{"formula": "NbSeSBr2", "sg": "C2/m", "case": "sheet, 2 layers", "xc": "r²SCAN+D3(BJ)", "⟨dNN⟩ [Å]": 2.459, "geometric thickness (center to center of the outermost atoms) [Å]": 10.54, "average layer-to-layer distance [Å]": 6.489}
{"formula": "NaBiS₂(100) surface", "sg": "Fdd2, #43", "case": "10.2 Å film", "xc": "PBE", "⟨dNN⟩ [Å]": 2.686, "slab thickness between the outermost nuclei [Å]": 8.011, "minimum atomic pair distance r_min [Å]": 2.577}
{"formula": "MoOs(11-20) surface", "sg": "P-6m2, #187", "case": "9.6 Å film", "xc": "PBEsol", "⟨dNN⟩ [Å]": 2.589, "slab thickness between the outermost nuclei [Å]": 8.088, "minimum atomic pair distance r_min [Å]": 2.538}
{"formula": "YbZrSi₂(010) surface", "sg": "Amm2, #38", "case": "8.2 Å film", "xc": "PBE", "⟨dNN⟩ [Å]": 2.636, "slab thickness between the outermost nuclei [Å]": 6.894, "minimum atomic pair distance r_min [Å]": 2.388}
{"formula": "BiSbSTe₂", "sg": "R3m, #160", "case": "two-dimensional crystal, 1 layer", "xc": "PBE+D3(BJ)", "⟨dNN⟩ [Å]": 2.925, "geometric thickness (center to center of the outermost atoms) [Å]": 7.234, "cell length a [Å]": 4.182}
{"formula": "TaMoAs₂I₂", "sg": "Cm, #8", "case": "two-dimensional crystal, 1 layer", "xc": "PBE+D3(BJ)", "⟨dNN⟩ [Å]": 2.642, "geometric thickness (center to center of the outermost atoms) [Å]": 3.554, "cell length a [Å]": 3.511, "unit-cell edge length b [Å]": 6.098}
{"formula": "PtCuAl3", "sg": "P3m1", "case": "(11-20) surface, 4.2 Å film", "xc": "PBE", "⟨dNN⟩ [Å]": 2.523, "slab thickness between the outermost nuclei [Å]": 2.221, "minimum atomic pair distance r_min [Å]": 2.506}
{"formula": "Sc₂InGaN₄(110) surface", "sg": "P4/mmm, #123", "case": "6.7 Å film", "xc": "PBEsol", "⟨dNN⟩ [Å]": 2.137, "slab thickness between the outermost nuclei [Å]": 4.696, "minimum atomic pair distance r_min [Å]": 2.016}